Relaxed structures from a DFT study of these cases:
- interstitial P in ZrN (Fm-3m); P takes a site of N and pushes that atom out
- a neutral N vacancy in ZrN (Fm-3m)
- P trapped at a vacancy of N in ZrN (Fm-3m)
- a neutral Zr vacancy in ZrN (Fm-3m)
- P trapped at a vacancy of Zr in ZrN (Fm-3m)
- P migration by the interstitial mechanism in ZrN (Fm-3m); at rest P takes a site of N and pushes that atom out

They can include metastable forms, forms that only their symmetry keeps from distorting, and reference structures, such as a clean host or a free molecule. Many lattices were held, and may come from another functional. Learned potentials proposed many of the starting structures, and made any amorphous part.

A supercell (64 N, 1 P and 64 Zr atoms), relaxed in r2SCAN:
129
Lattice="0 9.1772 9.1772 9.1772 0 9.1772 9.1772 9.1772 0" pbc="T T T"
P 2.283 2.304 2.283
N 4.632 4.621 2.294
Zr 4.602 6.892 2.289
N 6.877 6.89 2.294
N 9.149 9.131 2.299
N 3.261 1.323 3.261
Zr 4.5 0.087 4.5
N 2.294 4.621 4.632
Zr 4.599 4.6 4.599
N 6.894 4.593 4.598
Zr 2.289 6.892 4.602
N 4.586 6.891 4.586
Zr 6.879 6.888 4.6
N 9.171 6.869 4.599
Zr 4.591 9.178 4.591
N 6.876 9.176 4.584
Zr 9.164 9.165 4.602
Zr 6.877 11.472 4.604
N 9.149 11.469 4.631
N 11.328 9.015 4.749
N 4.751 2.439 4.751
Zr 11.416 11.533 4.778
N 13.761 9.181 6.842
N 6.89 2.301 6.89
N 4.598 4.593 6.894
Zr 6.891 4.596 6.891
N 9.184 4.58 6.889
N 2.294 6.89 6.877
Zr 4.6 6.888 6.878
N 6.885 6.88 6.885
Zr 9.17 6.875 6.89
N 11.464 6.874 6.891
Zr 13.766 6.895 6.872
N 4.584 9.176 6.876
Zr 6.877 9.166 6.877
N 9.172 9.168 6.896
Zr 11.476 9.159 6.925
Zr 4.604 11.472 6.876
N 6.877 11.473 6.877
Zr 9.152 11.463 6.92
Zr 13.777 11.468 6.925
N 9.178 13.767 6.89
Zr 11.48 13.79 6.926
N 11.458 11.478 6.955
N 9.14 2.286 9.14
N 11.479 4.621 9.143
N 2.299 9.131 9.148
N 4.632 11.469 9.15
N 6.889 4.58 9.184
Zr 9.18 4.589 9.18
N 4.599 6.87 9.17
Zr 6.89 6.875 9.17
N 9.185 6.874 9.185
Zr 11.48 6.89 9.178
N 13.771 6.887 9.174
Zr 4.602 9.165 9.164
N 6.896 9.168 9.172
Zr 9.185 9.165 9.185
N 11.473 9.179 9.193
Zr 13.767 9.173 9.191
N 16.057 9.177 9.171
Zr 6.92 11.463 9.152
N 9.198 11.472 9.198
Zr 11.475 11.471 9.193
N 13.768 11.467 9.194
Zr 16.051 11.466 9.178
N 11.467 13.745 9.197
N 6.89 13.767 9.178
Zr 9.17 13.771 9.17
Zr 13.775 13.758 9.184
N 9.174 16.05 9.174
Zr 11.48 16.018 9.153
N 4.749 9.015 11.327
Zr 4.778 11.533 11.417
Zr 11.412 18.161 11.411
N 9.143 4.621 11.479
Zr 11.464 4.709 11.464
N 6.891 6.874 11.464
Zr 9.178 6.89 11.48
N 11.479 6.935 11.479
Zr 6.925 9.158 11.476
N 9.193 9.179 11.473
Zr 11.473 9.18 11.473
N 13.763 9.178 11.48
Zr 16.052 9.164 11.463
N 6.955 11.478 11.458
Zr 9.193 11.471 11.475
N 11.48 11.462 11.48
Zr 13.762 11.47 11.469
N 16.005 11.466 11.476
Zr 18.233 11.478 11.466
N 9.197 13.745 11.467
N 13.765 13.745 11.475
Zr 6.926 13.79 11.48
Zr 11.473 13.751 11.473
Zr 16.051 13.765 11.475
Zr 9.154 16.018 11.479
N 11.464 15.989 11.464
Zr 13.785 16.016 11.472
Zr 6.872 6.895 13.766
N 9.174 6.887 13.771
N 6.842 9.181 13.761
Zr 9.191 9.173 13.767
N 11.48 9.178 13.763
Zr 6.925 11.468 13.777
N 9.194 11.467 13.768
Zr 11.469 11.47 13.762
N 13.761 11.468 13.76
N 11.475 13.745 13.765
Zr 9.184 13.759 13.775
Zr 13.77 13.754 13.77
N 16.056 13.769 13.766
Zr 18.342 13.776 13.775
Zr 11.472 16.016 13.784
N 13.759 16.1 13.759
N 11.476 11.466 16.005
Zr 16.048 18.351 16.048
N 9.171 9.177 16.057
Zr 11.463 9.164 16.052
Zr 9.178 11.466 16.051
Zr 11.475 13.765 16.051
N 13.766 13.769 16.056
Zr 16.06 13.775 16.06
N 16.057 16.064 16.057
Zr 18.343 16.058 16.059
Zr 11.466 11.477 18.233
Zr 13.775 13.776 18.342
Zr 16.058 16.058 18.343
Zr 18.346 18.342 18.345

A supercell (63 N, 1 P and 64 Zr atoms), relaxed in r2SCAN:
128
Lattice="0 9.1772 9.1772 9.1772 0 9.1772 9.1772 9.1772 0" pbc="T T T"
Zr 0 0 0.001
Zr 4.588 4.588 0
P 2.294 2.294 2.294
N 4.613 4.613 2.292
N 6.882 6.883 2.294
N 9.151 9.152 2.296
Zr 4.588 -0.001 4.589
N 4.613 2.292 4.613
Zr -0.001 4.588 4.588
N 2.291 4.613 4.613
Zr 4.587 4.587 4.588
N 6.885 4.588 4.588
N 4.588 6.884 4.588
Zr 6.883 6.883 4.593
N 9.176 6.881 4.588
N 6.881 9.176 4.588
Zr 9.177 9.177 4.588
N 11.471 9.151 4.614
N 9.151 11.471 4.614
Zr 11.472 11.471 4.728
N 6.882 2.294 6.883
N 4.588 4.588 6.885
Zr 6.883 4.593 6.883
N 9.176 4.588 6.882
Zr 11.469 4.598 6.869
N 2.294 6.882 6.883
Zr 4.593 6.883 6.883
N 6.882 6.882 6.883
Zr 9.172 6.881 6.882
N 11.471 6.882 6.883
N 4.588 9.176 6.882
Zr 6.882 9.172 6.882
N 9.176 9.177 6.883
Zr 11.473 9.167 6.896
N 13.766 9.177 6.884
N 6.882 11.471 6.883
Zr 9.166 11.473 6.896
N 11.471 11.471 6.945
Zr 13.775 11.471 6.896
N 9.177 13.766 6.884
Zr 11.471 13.775 6.896
N 9.151 2.296 9.152
N 6.881 4.588 9.177
Zr 9.177 4.588 9.177
N 11.471 4.614 9.152
N 4.588 6.881 9.177
Zr 6.881 6.882 9.172
N 9.176 6.882 9.177
Zr 11.473 6.896 9.167
N 13.766 6.883 9.177
N 2.296 9.151 9.152
Zr 4.588 9.177 9.177
N 6.882 9.177 9.177
Zr 9.177 9.177 9.178
N 11.471 9.183 9.183
Zr 13.765 9.178 9.178
N 16.057 9.177 9.177
N 4.614 11.471 9.152
Zr 6.896 11.472 9.167
N 9.183 11.471 9.184
Zr 11.471 11.471 9.18
N 13.76 11.471 9.183
Zr 16.047 11.47 9.167
N 6.883 13.766 9.177
Zr 9.178 13.765 9.178
N 11.471 13.76 9.182
Zr 13.764 13.764 9.177
Zr 11.471 16.047 9.167
N 9.177 16.057 9.177
N 9.151 4.614 11.471
Zr 11.471 4.728 11.472
N 6.882 6.883 11.471
Zr 9.167 6.896 11.473
N 11.471 6.945 11.471
Zr 13.775 6.895 11.471
N 4.614 9.151 11.471
Zr 6.896 9.167 11.473
N 9.183 9.183 11.471
Zr 11.471 9.179 11.471
N 13.76 9.182 11.471
Zr 16.047 9.167 11.471
Zr 4.728 11.472 11.471
N 6.945 11.471 11.471
Zr 9.179 11.471 11.471
N 11.471 11.471 11.471
Zr 13.762 11.471 11.471
N 15.997 11.471 11.471
Zr 18.214 11.471 11.47
Zr 6.895 13.775 11.471
N 9.182 13.76 11.472
Zr 11.471 13.763 11.471
N 13.759 13.759 11.471
Zr 16.046 13.775 11.47
Zr 9.167 16.047 11.471
N 11.471 15.997 11.471
Zr 13.775 16.046 11.47
Zr 11.47 18.215 11.471
N 9.177 6.883 13.766
Zr 11.471 6.895 13.775
N 6.883 9.177 13.766
Zr 9.178 9.178 13.765
N 11.471 9.182 13.76
Zr 13.764 9.177 13.764
Zr 6.895 11.471 13.776
N 9.182 11.471 13.76
Zr 11.471 11.471 13.763
N 13.759 11.471 13.759
Zr 16.046 11.469 13.776
Zr 9.176 13.764 13.764
N 11.471 13.759 13.759
Zr 13.765 13.765 13.765
N 16.06 13.766 13.766
Zr 11.469 16.046 13.775
N 13.765 16.059 13.766
Zr 16.06 16.061 13.77
Zr 11.471 9.167 16.047
Zr 9.167 11.471 16.047
N 11.471 11.471 15.997
Zr 13.775 11.47 16.047
N 9.177 9.177 16.058
N 13.765 13.765 16.06
Zr 16.06 13.77 16.061
Zr 13.77 16.06 16.061
N 16.059 16.06 16.06
Zr 18.349 16.059 16.059
Zr 16.059 18.349 16.059
Zr 11.471 11.47 18.215
Zr 16.059 16.06 18.349

A supercell (64 N, 1 P and 63 Zr atoms), relaxed in r2SCAN:
128
Lattice="0 9.1772 9.1772 9.1772 0 9.1772 9.1772 9.1772 0" pbc="T T T"
Zr 2.252 -0.001 2.252
N 2.302 2.304 2.303
N 4.587 4.589 2.29
N 6.885 6.887 2.292
Zr 9.176 6.916 2.262
Zr 6.923 9.177 2.253
Zr 9.177 11.402 2.268
N 9.176 9.085 2.515
N 4.587 2.289 4.588
N 2.29 4.589 4.587
Zr 4.587 4.593 4.588
N 6.886 4.589 4.59
Zr 9.176 4.591 4.586
N 4.587 6.887 4.588
Zr 6.879 6.884 4.588
N 9.177 6.88 4.588
Zr 11.472 6.885 4.59
Zr 4.588 9.167 4.589
N 6.883 9.176 4.574
N 11.47 9.176 4.571
Zr 6.886 11.468 4.589
N 9.175 11.466 4.567
Zr 11.466 11.469 4.59
Zr 9.176 13.763 4.595
Zr 9.179 9.173 4.665
N 6.874 2.301 6.874
N 4.59 4.589 6.887
Zr 6.887 4.589 6.888
N 9.174 4.588 6.871
Zr 11.464 4.593 6.888
N 2.291 6.887 6.885
Zr 4.587 6.884 6.88
N 6.882 6.889 6.883
Zr 9.179 6.895 6.878
N 11.472 6.884 6.882
Zr 13.763 6.887 6.882
Zr 2.252 9.177 6.925
N 4.573 9.176 6.884
Zr 6.879 9.182 6.88
N 9.173 9.193 6.918
Zr 11.475 9.177 6.881
N 13.783 9.178 6.883
Zr 16.098 9.176 6.921
Zr 4.588 11.468 6.886
N 6.884 11.469 6.885
Zr 9.179 11.486 6.886
N 11.468 11.47 6.883
Zr 13.762 11.467 6.888
Zr 6.883 13.763 6.884
N 9.177 13.782 6.886
Zr 11.47 13.762 6.885
Zr 9.178 16.091 6.921
P 9.176 0.962 9.169
N 9.182 2.683 9.185
Zr 4.586 4.591 9.176
N 6.87 4.588 9.175
N 11.485 4.591 9.178
Zr 9.171 4.733 9.172
Zr 2.261 6.915 9.177
N 4.587 6.88 9.178
Zr 6.877 6.895 9.18
N 9.177 6.939 9.178
Zr 11.471 6.902 9.177
N 13.764 6.875 9.177
N 2.515 9.084 9.178
N 15.84 9.078 9.174
Zr 4.664 9.173 9.18
N 6.918 9.193 9.174
Zr 9.175 9.177 9.175
N 11.438 9.194 9.179
Zr 13.69 9.172 9.174
Zr 2.268 11.403 9.177
Zr 16.085 11.41 9.178
N 4.567 11.466 9.176
Zr 6.886 11.486 9.179
N 9.179 11.454 9.18
Zr 11.47 11.484 9.174
N 13.785 11.466 9.179
Zr 9.175 13.718 9.176
Zr 4.594 13.763 9.176
N 6.885 13.782 9.178
N 11.464 13.776 9.179
N 9.174 16.007 9.175
Zr 6.92 16.091 9.179
N 9.178 9.194 11.439
Zr 6.887 4.592 11.465
N 9.177 4.591 11.486
Zr 11.464 4.593 11.465
Zr 4.589 6.885 11.473
N 6.881 6.884 11.473
Zr 9.176 6.902 11.472
N 11.469 6.88 11.47
Zr 13.763 6.884 11.473
N 4.571 9.176 11.471
Zr 6.881 9.177 11.475
Zr 11.473 9.171 11.473
N 13.781 9.178 11.47
Zr 4.59 11.469 11.467
N 6.883 11.47 11.469
Zr 9.174 11.484 11.47
N 11.468 11.471 11.469
Zr 13.766 11.465 11.467
N 16.054 11.481 11.48
Zr 6.884 13.762 11.471
N 9.178 13.776 11.465
Zr 11.471 13.767 11.471
N 13.764 13.764 11.467
N 11.469 16.064 11.47
Zr 9.173 9.172 13.691
Zr 6.881 6.887 13.764
N 9.176 6.875 13.765
Zr 11.472 6.884 13.763
N 6.882 9.178 13.784
N 11.47 9.178 13.782
Zr 6.887 11.467 13.763
N 9.178 11.466 13.785
Zr 11.466 11.465 13.767
N 13.765 11.465 13.765
N 11.466 13.764 13.765
Zr 13.765 13.774 13.766
N 16.063 13.765 13.764
N 13.764 16.063 13.764
Zr 13.766 18.346 13.767
N 9.173 9.077 15.84
Zr 9.177 11.411 16.086
N 11.479 11.482 16.054
N 13.764 13.765 16.064
N 16.062 16.064 16.062
